Computed values

Within DFT (r2SCAN), an additional He atom in a-WN (in one cell, at the most stable site, with nearby atoms N 2.33, N 2.40, N 2.44, W 2.45, N 2.48, N 2.60, N 2.63, N 2.64, W 2.93, W 2.98, W 3.07, W 3.07, W 3.12 Å away) (remark: a learned potential made the glass) is found to have a frequency of the lowest of three localized He vibrations with the host held fixed of 273 cm^-1, a frozen-host He vibrational frequency ν_2 (second of three in ascending order) of 400 cm^-1 and a vibration frequency of the stiffest of the three helium modes in a static host of 521 cm^-1. NH3 adsorbed on Rh(111) precovered with 2.5 Me-amd per nm² (1.57 nm² cell, Me-amd: N,N'-dimethylacetamidinate) was studied in rev-vdW-DF2 (remark: this method missed its lab check on clean surfaces), where its surface binding energy of the adsorbate, E_b (negative if bound) equals -0.84 eV. CH₃N(CH₂)CH₂CH₂N(CH₃)CH₃/Ni₂Al₃(10-11) (Al-terminated) was studied in optB88-vdW//rev-vdW-DF2 (remark: the same calculation in rev-vdW-DF2 missed its lab check), where its reaction energy to form it from the gases CH₄, NH₃ and H₂ equals 3.87 eV. The Ti-P pair (Ti_Hf–P_Si) in zircon-type HfSiO₄ (charge -1, spin 1, about Cs symmetry) was studied in DD-PBE0 on HSE06 geometries, where its spin population summed over all Hf atoms equals 0.02 electrons, its spin population summed over all O atoms equals 0.21 electrons, its spin population summed over all P atoms equals 0.00 electrons, its spin population summed over all Si atoms equals 0.01 electrons and its spin population summed over all Ti atoms equals 1.75 electrons. an extra Ru atom in amorphous Ta50Si20N30 (relaxed from the largest voids, mean over sites) was studied in PBEsol on r2SCAN geometries (remark: not checked against measurements; a learned potential made the glass), where its E_sol (ref. bulk Ru) equals -0.15 eV. F diffusion along the coincidence interface of Rh(111) with bcc Ta(110) (matched at 6:5 surface cells, rotated by 19.5°, Ta strained by -0.4% and -2.4%) was studied in DFT (r2SCAN) (remark: this method missed its lab check; an idealized interface; the defect probably lies lower away from the interface), where its sum of migration energy along [-101] and any defect formation energy equals 0.60 eV. Within r2SCAN on r2SCAN+rVV10 geometries, an F atom (in C4F6; bonded to C, and to Ti of the surface; F-C 1.38 Å, F-surface Ti 2.46 Å) of reacted hexafluorobutadiene (rearranged) on bare anatase TiO2(101) (coverage 0.86 per nm²) (remark: other products may be lower) is found to have a ground-state QTAIM charge of F of -0.67 e, a final-state partial charge on F from Bader analysis, including the charge of the core hole of 0.04 e and a change in adsorbate Bader electron population from the ground state to the core-hole state (overestimates electron transfer) of 0.06. Within ωB97M-V//ωB97X-D3(BJ), the post-reaction complex of the gas-phase protolysis RhF₆ + (CH₃)₂NNH₂ → Rh(CH₃N(CH₃)NH)F₅ + HF (quartet) (remark: not checked against measurements) is found to have an enthalpy relative to the separated reactants at 298 K of -392.1 kJ/mol. Within TASK on r2SCAN+rVV10 geometries, a shorted capacitor of polar (Pca21) Hf0.5Zr0.5O2 (001) between W(110) electrodes (8 cation planes thick, ordered alloy, bcc W strained to fit the film, abrupt single-domain model, polarization counted from cubic fluorite, with Hf in place of all the outermost cations at its top interface, at the top electrode) (remark: the same calculation in r2SCAN+rVV10 missed its lab check; includes any change in the interface's bonding) is found to have an n-type SBH difference between polarization states (away from minus toward the electrode) of -0.52 eV. Within rev-vdW-DF2, Cu(dmap)2 adsorbed on Al-terminated θ-CuAl2(001) precovered with 2.7 C2H5 per nm² (1.83 nm² cell, dmap: 1-dimethylamino-2-propoxide) (remark: the surface itself rearranges; an adsorbed state may be short-lived) is found to have a net charge of the adsorbed species by Bader analysis of -2.33 e, a ΔΦ_ads of -1.28 eV and an upper end of the adsorbate's harmonic vibrational spectrum of 3059 cm^-1. Within r2SCAN ΔSCF on r2SCAN+rVV10 geometries, a surface Hf atom (bonded to 6 O, and to O of the adsorbate; 1.6 Å below the adsorbate-free surface's top heavy atom) beside the adsorbed product of the step O-Sn(NMe2)3* + H2O → O-Sn(NMe2)2(OH)* + HNMe2 (earlier: Sn(NMe2)4 binds at O-H and loses NMe2 as HNMe2) on hydroxylated monoclinic HfO2(-111), with 2.3 terminal OH and 2.3 bridging OH per nm² (coverage 0.76 per nm²) (remark: its lab check passed, but had no case like this; the product may have lower forms; less sure for a transition metal in a compound) is found to have a binding energy offset of the hafnium 4f7/2 photoemission peak from the substrate's own peak of 0.19 eV, an initial-state contribution to the substrate-referenced hafnium 4f7/2 binding-energy shift of 0.06 eV and a screening component of the substrate-referenced hafnium 4f7/2 binding-energy shift of 0.13 eV. A Ga atom (bonded to 4 O; 3.97 Å from the defect) at an O vacancy with one H 2.9 Å away (charge -1; as H on metal; the missing O was bonded to 1 Ga and 2 Zn; the metals nearest to the vacant site are Ga at 1.5 Å, Zn at 1.7 Å, Zn at 1.8 Å, Zn at 2.7 Å and Ga at 3.3 Å) in a-InGaZnO (In:Ga:Zn = 1:3:6) was studied in HSE06 on r2SCAN geometries (remark: such values missed their lab check; a learned potential made the glass; metals trap two of the electrons, and in HSE06 such forms are almost never as stable as charge +1), where its ⁷¹Ga quadrupole coupling constant (C_Q) equals -17.6 MHz. Within DFT (r2SCAN), B segregant at the Ta-terminated Cu(111)/WC-type TaN(0001) coincidence interface (one solute atom per 0.66 nm², matched at 4:3 surface cells, rotated by 30°, TaN strained by -0.6% and -0.6%) (remark: not checked against measurements; an idealized interface, with no sites tried inside the TaN; the host has moments that may be an artifact; the conductor would break within itself first) is found to have a bulk-to-free-surface segregation energy of an interstitial solute in copper, onto the Cu fracture surface (negative ⇒ segregation favoured) of -0.36 eV. A surface O atom (bonded to 2 Ga, and to Si of the adsorbate; level with the adsorbate-free surface's top heavy atom) beside reacted SiH2I2 (split into SiH2 (on O) and 2 × I (on Ga)) on bare (010) face of beta-Ga₂O₃ (coverage 0.73 per nm²) was studied in HSE06 ΔSCF on r2SCAN+rVV10 geometries (remark: its lab check passed, but had no case like this; the surface is metastable, as it has a lower form; other products may be lower), where its O 1s core ionization energy (relative to the vacuum level of the surface with no adsorbate, calibrated using one experimental peak) equals 537.85 eV and its binding energy offset of the oxygen 1s photoemission peak from the substrate's own peak equals 1.56 eV. the HF-mediated splitting of the Ge–O bond in the GeF₃-OSi(OH)₃ cluster model of germanium silicate in aqueous media (3 further explicit waters, etchant at 1 mol/L, associative path) was studied in LC-ωPBE-D3(BJ)/SMD//B3LYP-D4 (remark: this method missed its lab check), where its ΔG(separated reactants → reactant complex) at 25 °C equals 20.9 kJ/mol, its ΔG(INT1, adduct) at 25 °C relative to separated reactants equals -6.4 kJ/mol, its ΔG‡ of TS2 (Ge–F bond making with H transfer, 25 °C) measured from the separated reactants equals -0.5 kJ/mol, its relative free energy at 25 °C of the adduct formed as the second intermediate, with the sum of the isolated reactants set to zero equals -39.4 kJ/mol, its relative Gibbs energy of intermediate 3 (adduct, 25 °C, separated reactants = 0) equals -48.9 kJ/mol and its free energy of the fourth transition state (Ge–O bond breaking with hydrogen transfer) with respect to the isolated reactants at 25 °C equals -6.9 kJ/mol. A freestanding 1.86-nm-thick (101)-oriented thin film of tetragonal Ru₂Al₃ [I4/mmm, No. 139] (31 atomic layers, both faces Al-terminated and cut 0.58 Å above the next Al layer, 300 K, current along [010], by projection on atomic spheres) was studied in DFT (r2SCAN), where its G_layer/G_total (ballistic, layer 7 from the top, Al) equals 0.7 %, its G_layer/G_total (ballistic, layer 8 from the top, Ru) equals 6.8 %, its G_layer/G_total (ballistic, layer 9 from the top, Ru) equals 6.0 %, its G_layer/G_total (ballistic, layer 10 from the top, Al) equals 0.7 %, its G_layer/G_total (ballistic, layer 11 from the top, Al) equals 0.3 % and its G_layer/G_total (ballistic, layer 12 from the top, Al) equals 0.7 %.